[r2SCAN+U] BaNi2F6 in P-31m (remark: the magnetic order is undecided): max. atomic moment = 1.75 μB, magnetisation μ_0M = 0.34 T, ferromagnetic stabilization energy relative to the lowest competing magnetic order = 0.0 meV per magnetic atom
[r2SCAN] NiB7P9 in P3m1 (remark: the magnetic order is undecided): max. atomic moment = 0.24 μB, magnetisation μ_0M = 0.02 T, magnitude of the spin polarisation P at the Fermi energy = 15 %, ferromagnetic stabilization energy relative to the lowest competing magnetic order = -0.1 meV per magnetic atom
[r2SCAN] tetragonal Ni2PdBe2 in P4/mmm: max. atomic moment = 0.69 μB, magnetisation μ_0M = 0.00 T, magnitude of the spin polarisation P at the Fermi energy = 0.0 %, ferromagnetic stabilization energy relative to the lowest competing magnetic order = -9.3 meV per magnetic atom
[r2SCAN+U] monoclinic K3TiF6 in P2_1/c (remark: the magnetic order is undecided): max. atomic moment = 0.72 μB, magnetisation μ_0M = 0.07 T, ferromagnetic stabilization energy relative to the lowest competing magnetic order = 0.0 meV per magnetic atom
[r2SCAN] monoclinic SrTiF5 in P2_1/c (remark: the magnetic order is undecided): max. atomic moment = 0.69 μB, magnetisation μ_0M = 0.10 T
[r2SCAN+rVV10] Cs2TcMnAs2 in Pccm: max. atomic moment = 3.91 μB, magnetisation μ_0M = 0.00 T, magnitude of the spin polarisation P at the Fermi energy = 0.0 %, ferromagnetic stabilization energy relative to the lowest competing magnetic order = -11.8 meV per magnetic atom
[r2SCAN+rVV10] tetragonal BaRh2Sb2 in P4/nmm: max. atomic moment = 0.34 μB, magnetisation μ_0M = 0.04 T, magnitude of the spin polarisation P at the Fermi energy = 1 %, ferromagnetic stabilization energy relative to the lowest competing magnetic order = 0.8 meV per magnetic atom
[r2SCAN+U] NaTl2CrCl6 in P-3m1: max. atomic moment = 2.75 μB, magnetisation μ_0M = 0.00 T, ferromagnetic stabilization energy relative to the lowest competing magnetic order = -1 meV per magnetic atom
[PBE+U] trigonal Na2Fe3O5 in P-3m1 (remark: the magnetic order is undecided): max. atomic moment = 3.95 μB, magnetisation μ_0M = 0.45 T, magnitude of the spin polarisation P at the Fermi energy = 58 %, ferromagnetic stabilization energy relative to the lowest competing magnetic order = -25 meV per magnetic atom
[r2SCAN] hexagonal Ta3Co2Ge3C in P6_3/mcm: max. atomic moment = 0.85 μB, magnetisation μ_0M = 0.00 T, magnitude of the spin polarisation P at the Fermi energy = 0.0 %, ferromagnetic stabilization energy relative to the lowest competing magnetic order = -25 meV per magnetic atom
[r2SCAN+rVV10] monoclinic EuCl2·2H2O in C2/m (remark: the magnetic order is undecided): max. atomic moment = 6.76 μB, magnetisation μ_0M = 0.57 T, ferromagnetic stabilization energy relative to the lowest competing magnetic order = 0.0 meV per magnetic atom
[r2SCAN] rhombohedral RaBa2Mn2O8 in R-3m: max. atomic moment = 1.44 μB, magnetisation μ_0M = 0.00 T, ferromagnetic stabilization energy relative to the lowest competing magnetic order = -4 meV per magnetic atom